With r2SCAN meta-GGA, we obtain for Ti5Nb2 in C2/c a Bader volume averaged over Ti sites of 15.0 Å3 and a Bader volume averaged over Nb sites of 23.9 Å3.